Q: What does hybrid DFT (HSE06) give for Al on the Ge site in V7Ge (Pm-3) (1 in every 4 substituted)?
A: The ΔE_sub is 1.1 eV.

Q: What does PBEsol+D3(BJ) give for Al on the Ga site (site 1 of 3) in ordered In0.25Ga0.75As (Pm) (1 in every 12 substituted) (remark: doubtful: it includes the strain energy of another functional's geometry)?
A: The ΔE_sub is -0.2 eV.

Q: What does DFT-PBEsol give for Au substituting for Pt (next to 12 Pt) in Ru2Pt3 (R-3m) (1 in 21)?
A: The ΔE_sub is 0.3 eV.

Q: What does BEEF-vdW give for Mg substituting for Zn in Ir3ZnGa2 (P4/mmm) (1 in 4) (remark: doubtful: it includes the strain energy of another functional's geometry)?
A: The ΔE_sub is -0.6 eV.

Q: What does optPBE-vdW give for Pd on the Au site (13-fold site) in Ni3Au4 (I4/mmm) (1 in every 20 substituted) (remark: doubtful: it includes the strain energy of another functional's geometry)?
A: The ΔE_sub is -0.2 eV.

Task: estimate the PET-OMat-S (machine-learned potential) result for Mn on the Ir site in Ir4Ni (C2/m) (1 in every 24 substituted).
Answer: ΔE_sub -0.5 eV

Task: estimate the DFT (r2SCAN) result for Ti on the Cu site in copper nitride (Pm-3m) (1 in every 24 substituted) (remark: doubtful).
Answer: ΔE_sub -0.5 eV

Q: What does OFR2 give for Sn on the Bi site in Sc2PBi (P6_3/mmc) (1 in every 8 substituted) (remark: doubtful: it includes the strain energy of another functional's geometry)?
A: The ΔE_sub is 0.4 eV.

Q: What does DFT (LDA) give for Al on the Zn site (site 6 of 7) in ordered Cd0.125Zn0.875Te (Cm) (1 in every 21 substituted) (remark: doubtful: it includes the strain energy of another functional's geometry)?
A: The ΔE_sub is 1.0 eV.

Q: What does hybrid DFT (HSE06) give for La on the Ti site in columbite titanium dioxide (1 in every 8 substituted)?
A: The ΔE_sub is 3.2 eV.

Q: What does DFT (LDA) give for As on the Ge site (site 1 of 4) in Ge2Si3C2 (R3m) (1 in every 12 substituted) (remark: doubtful: it includes the strain energy of another functional's geometry)?
A: The ΔE_sub is -0.2 eV.

Q: What does DFT (r2SCAN) give for Li on the Cu site in Ba3Au4Cu2 (C2/m) (1 in every 6 substituted)?
A: The ΔE_sub is -0.3 eV.